DFT results

PBEsol ΔSCF on r²SCAN geometries predicts that a Ta atom (bonded to 1 O at 2.21 Å, 5 N at 2.22 to 2.32 Å and 1 Ta at 2.78 Å; in the electrode's outer plane) in a stack of monoclinic HfO2(001) between TaN(001) electrodes (remark: atoms' shifts narrowly missed their lab check; one small model of the interface; the stack has a lower, rebuilt form) has a Ta 4f binding-energy shift from gaseous TaF$_5$ (Fermi-level reference for the solid, vacuum-level reference for the gas) of -11.29 eV, a shift in Ta 4f binding energy from its average over the electrode's interior tantalum atoms of 0.22 eV, a Ta 4f XPS shift (initial-state part, referenced to the average peak position inside the electrode) of 0.15 eV and a screening part of the Ta 4f XPS chemical shift, measured from the mean peak position inside the electrode of 0.07 eV. r²SCAN ΔSCF gives the mean line of the regular Ta atoms inside the electrode in a stack of TaN(001)/a-Al$_2$O$_3$/TaN(001) (+4.8 O/nm²) (remark: one small model of the interface; the stack has a lower, rebuilt form) a Ta 4f binding-energy shift from gaseous TaF$_5$ (Fermi-level reference for the solid, vacuum-level reference for the gas) of -11.74 eV.